| Formula | Space group | Case | Theory | Result |
|---|---|---|---|---|
| Sc10Ga3Sb3(0001) surface | P-62m | - | the study of adsorption in BEEF-vdW (on RPBE's structures) | standard deviation of the oxygen adsorption energy over the BEEF-vdW ensemble 0.48 eV |
| NbPd6In(001) surface | P4/mmm | - | the study of adsorption in BEEF-vdW (on RPBE's structures) | standard deviation of the oxygen adsorption energy over the BEEF-vdW ensemble 0.22 eV |
| KAg2 | P63/mmc | (10-10) surface | the study of adsorption in BEEF-vdW (on RPBE's structures) | standard deviation of the oxygen adsorption energy over the BEEF-vdW ensemble 0.26 eV; BEEF-vdW ensemble spread in ΔE_ads(OOH) 0.29 eV; BEEF-vdW ensemble uncertainty in the adsorption energy difference between O and OOH 0.24 eV |
| LuAgSn(11-21) surface | P-62m | - | the study of adsorption in BEEF-vdW (on RPBE's structures) | standard deviation of the oxygen adsorption energy over the BEEF-vdW ensemble 0.41 eV; BEEF-vdW ensemble spread in ΔE_ads(OOH) 0.34 eV; BEEF-vdW ensemble uncertainty in the adsorption energy difference between O and OOH 0.23 eV |
| MnFeGa2(111) surface | P4/mmm | - | the study of adsorption in BEEF-vdW (on RPBE's structures) | standard deviation of the oxygen adsorption energy over the BEEF-vdW ensemble 0.30 eV; standard deviation of the nitrogen adsorption energy over the BEEF-vdW ensemble 0.32 eV; Bayesian error estimate (BEEF-vdW) for the difference in nitrogen and oxygen adsorption energies 0.18 eV |
| Cu2Zn(0001) surface | P-3m1 | - | the study of adsorption in BEEF-vdW (on RPBE's structures) | standard deviation of the oxygen adsorption energy over the BEEF-vdW ensemble 0.28 eV; BEEF-vdW ensemble spread in ΔE_ads(OOH) 0.35 eV; BEEF-vdW ensemble uncertainty in the adsorption energy difference between O and OOH 0.21 eV |
| FeCo5Ga2(100) surface | P4/mmm | slab: large | the study of adsorption in BEEF-vdW (on RPBE's structures) | standard deviation of the oxygen adsorption energy over the BEEF-vdW ensemble 0.20 eV |
| DyFeSi(001) surface | P4/nmm | - | the study of adsorption in BEEF-vdW (on RPBE's structures) | standard deviation of the oxygen adsorption energy over the BEEF-vdW ensemble 0.30 eV; standard deviation of the carbon adsorption energy over the BEEF-vdW ensemble 0.30 eV; Bayesian error estimate (BEEF-vdW) for the difference in carbon and oxygen adsorption energies 0.35 eV |
| PtSe | R-3m | (0001) surface | the study of adsorption in BEEF-vdW (on RPBE's structures) | standard deviation of the oxygen adsorption energy over the BEEF-vdW ensemble 0.06 eV; BEEF-vdW ensemble spread in ΔE_ads(OOH) 0.26 eV; BEEF-vdW ensemble uncertainty in the adsorption energy difference between O and OOH 0.20 eV |
| TaPt2(001) surface | Cmcm | - | the study of adsorption in BEEF-vdW (on RPBE's structures) | standard deviation of the oxygen adsorption energy over the BEEF-vdW ensemble 0.27 eV |
| τ-boride Zr2Co21B6(111) surface | - | - | the study of adsorption in BEEF-vdW (on RPBE's structures) | standard deviation of the oxygen adsorption energy over the BEEF-vdW ensemble 0.21 eV |
| Fe2P-type Pt2Ge(11-21) surface | - | - | the study of adsorption in BEEF-vdW (on RPBE's structures) | standard deviation of the oxygen adsorption energy over the BEEF-vdW ensemble 0.22 eV; BEEF-vdW ensemble spread in ΔE_ads(CO) 0.19 eV; BEEF-vdW ensemble uncertainty in the adsorption energy difference between O and CO 0.32 eV |
| La2NCl | R-3m | (0001) surface | the study of adsorption in BEEF-vdW (on RPBE's structures) | standard deviation of the oxygen adsorption energy over the BEEF-vdW ensemble 0.39 eV |
| Fe4CoGa2(0001) surface | R-3m | - | the study of adsorption in BEEF-vdW (on RPBE's structures) | standard deviation of the oxygen adsorption energy over the BEEF-vdW ensemble 0.20 eV |
| B19 MoRh(001) surface | Pmma | - | the study of adsorption in BEEF-vdW (on RPBE's structures) | standard deviation of the oxygen adsorption energy over the BEEF-vdW ensemble 0.15 eV; standard deviation of the nitrogen adsorption energy over the BEEF-vdW ensemble 0.28 eV; Bayesian error estimate (BEEF-vdW) for the difference in nitrogen and oxygen adsorption energies 0.28 eV |
| YCu2(011) surface | Imma | - | the study of adsorption in BEEF-vdW (on RPBE's structures) | standard deviation of the oxygen adsorption energy over the BEEF-vdW ensemble 0.34 eV |
| Ta3Al2C | P4132 | (110) surface | the study of adsorption in BEEF-vdW (on RPBE's structures) | standard deviation of the oxygen adsorption energy over the BEEF-vdW ensemble 0.23 eV |
| Hf3PbN(100) surface | Pm-3m | slab: large | the study of adsorption in BEEF-vdW (on RPBE's structures) | standard deviation of the oxygen adsorption energy over the BEEF-vdW ensemble 0.34 eV |